| Formula | Symmetry | Case | Functional | Remark | Electron band mass [mₑ] | observed |
|---|---|---|---|---|---|---|
| C4H5N3O5 | No. 2 | - | r2SCAN+D3(BJ) | doubtful | 4.85 | - |
| F6LiPtRb | No. 163 | - | hybrid DFT (HSE06) | doubtful | 5.95 | - |
| BaCaCu4O6 | No. 11 | - | DFT (PBEsol) | - | 1.12 | - |
| Ca2HfTiO6 | I4/m | at 6 GPa | DFT (r2SCAN) | doubtful | 1.05 | - |
| BiMg2O6Sc | No. 146 | - | WC | - | 0.50 | - |
| LiAlSe2 (lithium aluminum selenide) | No. 122 | -2.4% uniaxial strain along [100] | SCAN | - | 0.39 | - |
| Ge8H24N6NiO4 | No. 2 | - | rVV10 | doubtful | 4.05 | - |
| orthorhombic tridymite (silicon dioxide) | No. 20 | -1% uniaxial strain along [100] | DFT (r2SCAN) | - | 0.55 | SiO2 (amorphous): electron mass = 0.5 m_e (film, tunnelling effective mass, thermally grown thin oxide, Fowler-Nordheim tunnelling) |
| CaFO | No. 12 | +3.6% biaxial strain in the (001) plane, other dimensions held | r2SCAN+rVV10 | - | 1.18 | - |
| Ga2SSeTe | No. 9 | - | DFT (r2SCAN) | - | 0.40 | - |
| Pb2CN2Cl2 | C2/m | - | DFT (PBEsol) | - | 0.65 | - |
| C2CuRb | No. 131 | - | PBEsol+D3 | - | 0.40 | - |
| Al3GaSe6 | No. 8 | +3% biaxial strain in the (001) plane | hybrid DFT (HSE06) | doubtful | 0.28 | - |
| BiO6PbSbSr | No. 216 | - | MS2 | - | 0.33 | - |
| GeLiLuNi | No. 216 | on the lattice of LiLuNiSi | LAK | - | 0.52 | - |
| Br2I6NbTa | No. 5 | +1.5% uniaxial strain along [010], other dimensions held | SG4 | - | 1.77 | - |